Simulation summary

Fe2CuAl2 in R-3m by DFT (r2SCAN) => EFG Vzz (Al) 0.48 ×10²¹ V/m², ηQ(Al) 0.00, modulus of the aluminum nuclear quadrupole coupling e²Qq/h 1.71 MHz, maximum aluminum nuclear quadrupole resonance (NQR) frequency 0.512 MHz
ordered Sr3Mg1.5Zn0.5 in P21/m by DFT (r2SCAN) => EFG Vzz (Zn) -1.51 ×10²¹ V/m², ηQ(Zn) 0.56, modulus of the zinc nuclear quadrupole coupling e²Qq/h 4.46 MHz, maximum zinc nuclear quadrupole resonance (NQR) frequency 1.27 MHz
Ni3InAs in Pbcm by DFT (r2SCAN) => EFG Vzz (In) -13.1 ×10²¹ V/m², ηQ(In) 0.28, modulus of the indium nuclear quadrupole coupling e²Qq/h 245 MHz, maximum indium nuclear quadrupole resonance (NQR) frequency 40.5 MHz, EFG Vzz (As) -9.08 ×10²¹ V/m², ηQ(As) 0.30
CsAgCo2Cl6 in C2/c by r2SCAN+U+rVV10 => EFG Vzz (Cs) 4.16 ×10²¹ V/m², ηQ(Cs) 0.81, modulus of the cesium nuclear quadrupole coupling e²Qq/h 0.345 MHz, maximum cesium nuclear quadrupole resonance (NQR) frequency 0.069 MHz, EFG Vzz (Ag) -2.80 ×10²¹ V/m², ηQ(Ag) 0.41
Sr2NbO4 in I4/mmm by DFT (r2SCAN) => EFG Vzz (Sr) -5.92 ×10²¹ V/m², ηQ(Sr) 0.00, modulus of the strontium nuclear quadrupole coupling e²Qq/h 43.7 MHz, maximum strontium nuclear quadrupole resonance (NQR) frequency 7.28 MHz, EFG Vzz (Nb) 3.89 ×10²¹ V/m², ηQ(Nb) 0.00
LaMn2B6 in Immm by DFT (r2SCAN) => EFG Vzz (La) 18.7 ×10²¹ V/m², ηQ(La) 0.39, modulus of the lanthanum nuclear quadrupole coupling e²Qq/h 92.9 MHz, maximum lanthanum nuclear quadrupole resonance (NQR) frequency 19.6 MHz, EFG Vzz (Mn) -2.25 ×10²¹ V/m², ηQ(Mn) 0.71
Cs2PoBr6 in Fm-3m by r2SCAN+rVV10 => EFG Vzz (Cs) 0.00 ×10²¹ V/m², EFG Vzz (Po) 0.00 ×10²¹ V/m², EFG Vzz (Br) 32.6 ×10²¹ V/m², ηQ(Br) 0.00, modulus of the bromine nuclear quadrupole coupling e²Qq/h 243 MHz, maximum bromine nuclear quadrupole resonance (NQR) frequency 122 MHz
AgAuF2 in R-3m by DFT (r2SCAN) => EFG Vzz (Ag) -6.44 ×10²¹ V/m², ηQ(Ag) 0.00, EFG Vzz (F) 15.0 ×10²¹ V/m², ηQ(F) 0.00
Ho3Ru2Ge3 in Cmcm by DFT (r2SCAN) => EFG Vzz (Ru) -5.91 ×10²¹ V/m², ηQ(Ru) 0.53, modulus of the ruthenium nuclear quadrupole coupling e²Qq/h 65.7 MHz, maximum ruthenium nuclear quadrupole resonance (NQR) frequency 18.8 MHz
LiB6O9F in Pna21 by DFT (r2SCAN) => EFG Vzz (Li) 0.091 ×10²¹ V/m², ηQ(Li) 0.79, modulus of the lithium nuclear quadrupole coupling e²Qq/h 0.088 MHz, maximum lithium nuclear quadrupole resonance (NQR) frequency 0.048 MHz, EFG Vzz (F) 14.0 ×10²¹ V/m², ηQ(F) 0.11
Y3Ag2Al4 in C2/m by DFT (r2SCAN) => EFG Vzz (Ag) 13.2 ×10²¹ V/m², ηQ(Ag) 0.16
SrCoGa6 in P4/mmm by DFT (r2SCAN) => EFG Vzz (Sr) 3.96 ×10²¹ V/m², ηQ(Sr) 0.00, modulus of the strontium nuclear quadrupole coupling e²Qq/h 29.2 MHz, maximum strontium nuclear quadrupole resonance (NQR) frequency 4.86 MHz, EFG Vzz (Co) -0.67 ×10²¹ V/m², ηQ(Co) 0.00